DFT results

* bare W(110), tetrakis(tert-butoxo)hafnium adsorbed on a full inhibitor layer of 3-hexyne (bound by hexyne → C6H9* + ½ H2; 3.4 per nm²), less one molecule per cell,, 1.48 nm² cell: r2SCAN+rVV10 (remark: not checked against measurements) non-dissociative adsorption energy (negative if bound) -1.07 eV
* La-substituted wurtzite Al₀.₆₇Sc₀.₃₃N (16.7% cation-site substitution), (0001) film, +1% biaxial strain, Al₂₄Sc₁₆La₈N₄₈ SQS cell, homogeneous polarization switching via the h-BN-like structure: DFT-r2SCAN (remark: the same calculation in r2SCAN+rVV10 missed its lab check; real films switch at far lower fields) intrinsic E_c from the steepest slope of the path (forward) 21.5 MV/cm, intrinsic coercive field from the maximum slope of the switching path, backward 22.2 MV/cm
* zinc-blende SiGe [F-43m], interstitial Mn, an ordered alloy, net spin 5 μB at charge +2 and 4 μB at charge +1: HISS (remark: the carrier changes its orbital on the way; from an extrapolated curve; such barriers missed their lab check, and real ones can be far lower) electron capture barrier E_b (classical, CCD, initial charge state q = +2) 0.99 eV
* alpha-quartz SiO2 [P3221], interstitial C, charge +2, atom: Si with 3 O at 1.56 to 1.78 Å, 1 C at 1.88 Å and 1 Si at 2.46 Å, part of the defect: HSE06 ΔSCF on r2SCAN geometries (remark: such values missed their lab check; metastable, as the same atoms form a lower defect; the frozen core may make Si's shifts 10 to 20% too large) ΔBE(Si 2p) vs. defect-free bulk 2.85 eV
* CH₃O* on Mo(111), lateral cell area: 1.2 nm²: r2SCAN+rVV10//rev-vdW-DF2 (remark: the surface itself rearranges) adsorbate formation energy, averaged over all adsorbates at 11.6/nm², with respect to CH₄(g), H₂O(g) and H₂(g) 0.23 eV, adsorbate formation energy, averaged over all adsorbates at 13.3/nm², with respect to CH₄(g), H₂O(g) and H₂(g) 0.56 eV
* amorphous In-Ga-Zn oxide (In:Ga:Zn = 1:3:2), Ga atom (bonded to 4 O and 1 H; to 5 O without the defect; 1.89 Å from the defect) at an O vacancy holding one H (charge -1; as H on metal; the missing O was bonded to 1 In and 2 Ga; nearest metals Ga at 1.8 Å, Ga at 2.0 Å, Ga at 2.8 Å, In at 3.0 Å and Zn at 3.3 Å): DFT-r2SCAN (remark: such values missed their lab check; a learned potential made the glass; metals trap two of the electrons, and in HSE06 such forms are almost never as stable as charge +1; includes a lasting rearrangement of the glass) NQCC C_Q for Ga-71 41.9 MHz, η_Q 0.39
* amorphous InGaZnO4 (cooled at 3 K/ps), O atom (neighbours Ga at 1.88 Å (which has 4 O), Zn at 1.93 Å (4 O), Zn at 2.08 Å (4 O), Zn at 2.11 Å (4 O); 2.5 Å from the defect) at an O vacancy (charge +2; the missing O was bonded to 1 In, 1 Ga and 2 Zn; nearest metals Zn at 2.1 Å, In at 2.2 Å, Zn at 2.3 Å, Ga at 2.6 Å and Ga at 3.6 Å): LAK on r2SCAN geometries (remark: such values missed their lab check; a learned potential made the glass; includes a lasting rearrangement of the glass; the sign means little, as η is near 1) C_Q(¹⁷O) -2.85 MHz, η_Q 0.95
* electron-attachment-induced cleavage of vapor-phase SOF₃ into neutral SOF₂ and the atomic fluorine anion: ωB97M-V//ωB97X-D3(BJ) (remark: not checked against measurements) minimum energy thermochemically required for the reaction at 0 K -2.41 eV
* cubic dysprosium oxide, interstitial Si: r2SCAN with HSE06 band edges (remark: a lower state may be missing; the host's gap may be too narrow; 4f levels left out) trap level E_t − E_v (0/2+) 4.21 eV, trap depth E_c − E_t (0/2+) 1.24 eV
* rutile SnO2 [P42/mnm], Mg on Sn's site, charge -1, spin 1/2, about Cs symmetry, nucleus: Sn with 6 O at 2.01 to 2.14 Å, 2.14 Å from the atom with the most spin: PBEsol on HSE06 geometries spin density integrated over the atom's Voronoi cell -0.005 electrons
* an isolated pair of neutral C and Zn atoms, lowest electronic state found, relative to the separate atoms: scalar-relativistic ωB97M-V (remark: not checked against measurements) interaction energy ΔE_int at 1.5 Å 1.322 eV, interaction energy ΔE_int at 1.6 Å 0.202 eV, interaction energy ΔE_int at 1.8 Å -0.794 eV
* gas-phase fragmentation [Ga(SiH₃)₃]⁺ → [Ga(SiH₃)₂]⁺ + SiH₃: ωB97M-V//ωB97X-D3(BJ) (remark: not checked against measurements) ΔE of dissociation at 0 K 0.80 eV
* non-crystalline In–Ga–Zn oxide with [In]:[Ga]:[Zn] = 4:2:3, O atom (bonded to 3 Zn; to 1 Ga and 3 Zn without the defect; 3.91 Å from the defect) at interstitial H (charge -1; as a hydroxyl; nearest metals Zn at 2.4 Å, Zn at 2.6 Å, Ga at 2.7 Å, In at 2.8 Å and In at 2.8 Å): DFT-r2SCAN (remark: not checked against measurements; a learned potential made the glass; metals trap two of the electrons, and in HSE06 such forms are almost never as stable as charge +1; without the cell's charged background, about 0.2 eV higher per unit of positive charge; with the core hole its sign may differ) O 1s XPS binding energy shift (initial-state approximation) referenced to the mean of all O sites in the defect-free film -0.30 eV, initial-state ΔBE(O 1s) vs. the same atom without the defect -1.71 eV
* hydroxylated α-Al2O3(0001), with 15.3 bridging OH per nm², Mo atom (in Cl3MoO; bonded to O and 3 Cl, and to 3 O of the surface) of the adsorbed product of the step O-H* + MoOCl4 → O-MoOCl3* + HCl, coverage 0.73 per nm²: HSE06 ΔSCF on r2SCAN+rVV10 geometries (remark: its lab check passed, but had no case like this; its calibration, in a metal, may not carry over; the product may have lower forms; less sure, as electrons probably drifted into a level that the hole pulls down; functionals disagree widely; less sure for a transition metal in a compound) Mo 3d5/2 core-level binding energy (CLBE, from the surface's pre-adsorption vacuum level, aligned to one measured peak) 237.39 eV
* NbIr [Pmma, no. 51], r2SCAN-optimized geometry with lattice parameters b < c < a: DFT-HSE06 G/A (ballistic) across (111) 0.972 ×10¹⁵ S/m²
* ordered Hf₀.₅Zr₀.₅O₂ [Pc, no. 7], pair made of interstitial H and an O interstitial, polar orthorhombic phase, Hf and Zr in alternate (001) planes, charge -3, C1 symmetry, atom: the defect's O, with 2 Zr, 1 Hf, 4 O and 1 H as neighbours: DFT-r2SCAN on-site force constant along the stiffest axis (all other atoms fixed) 25.2 eV/Å², self-force constant along the middle principal axis with the rest of the lattice frozen 19.5 eV/Å², on-site force constant along the softest direction (all other atoms fixed) 12.1 eV/Å²
* glassy Ga₂O₃, O atom (bonded to 3 Ga at 1.80 to 1.98 Å), quenched structure 3, no defects: HSE06 on r2SCAN geometries (remark: such values missed their lab check; a learned potential made the glass) C_Q(¹⁷O) 4.99 MHz
* aqueous-phase reaction of two molecules of HF with the Si model cluster Si(SiH₃)₂(OH)-SiH₃ that breaks the Si–Si bond, 3 extra explicit H2O, [preassociated etchant] = 1 M, associative mechanism: LC-ωPBE-D3(BJ)/SMD//B3LYP-D4 (remark: this method missed its lab check) Gibbs free energy of the reactant complex relative to the separated reactants at 25 °C 34.0 kJ mol⁻¹, free energy of TS1 with respect to the isolated reactants at 25 °C (Si–F formation with 3 H transfers) 73.7 kJ mol⁻¹, ΔG for forming the first intermediate, an adduct, from the separate reactants at 25 °C 72.1 kJ mol⁻¹, ΔG(TS2, Si–Si cleavage) vs. separated reactants at 25 °C 122.0 kJ mol⁻¹, Gibbs energy of the 2nd intermediate with respect to the infinitely separated reactants at 25 °C (bond ruptured, new group attached to the centre) 110.2 kJ mol⁻¹, ΔG(separated reactants → product complex) at 25 °C -70.9 kJ mol⁻¹
* methylated silica glass (SiCOH) with equal numbers of methyl groups and Si atoms (simulation cell Si₂₂C₂₂O₃₃H₆₆), one HF molecule: r2SCAN on r2SCAN+rVV10 geometries (remark: not checked against measurements; the glass is a bond-switching model; in some cells a lower path may be missing, or one of the path's saddles is unconfirmed, so the barrier may be too low, or the top is approximate, as no saddle converged) median percolation barrier for permeation through 5 glass cells, each measured from the free gas -0.05 eV, median diffusion activation energy E_D (5 cells, maximum along the most favourable pathway through the glass, measured from the most stable site) 0.39 eV
* cobalt disilicide (CoSi₂), (221) facet, fluorite structure, unreconstructed, stoichiometric, vicinal to (111), terraces terminated by a complete Si-Co-Si trilayer, most stable edge termination in PBEsol at mid-range chemical potentials, lowest-coordinated atom 6-fold Co: LDA on rescaled PBEsol geometries (remark: not checked against measurements) γ_surf 2.02 J/m²
* Y-substituted wurtzite GaN (33.3% cation-site substitution), (0001)-oriented film at -1% biaxial strain, single Ga₃₂Y₁₆N₄₈ special quasirandom structure, monodomain: r2SCAN+rVV10 clamped-ion term e33^(0) -0.86 C/m², internal-strain part of the piezoelectric stress constant e33 2.49 C/m², clamped-ion elastic constant C33 344 GPa
* gaseous Sb(iPr)Cl2, name: dichloro(isopropyl)antimony: ωB97X-D3(BJ) Sb(center)–C(ligand) distance 2.143 Å, Sb(center)–Cl(ligand) distance 2.338 Å, smallest C–Sb–Cl bond angle 95 °, max. bond angle C-Sb-Cl 96 °, chlorine–antimony–chlorine angle 98 °
* W((CH3)3CN)2(N(CH3)2) adsorbed on Si-terminated tetragonal WSi2(112): optB88-vdW//rev-vdW-DF2 (remark: the same calculation in rev-vdW-DF2 missed its lab check) reaction energy to form it from solid tungsten and gaseous CH₄, NH₃ and H₂ 4.90 eV
* BCl₃ adsorbed on H-terminated Si(111), with one H on each top Si atom, non-dissociative adsorption, θ = 0.87 nm⁻²: HSE06-D3//r2SCAN+rVV10 (remark: not checked against measurements) energy of adsorption, negative when adsorption is favorable -0.35 eV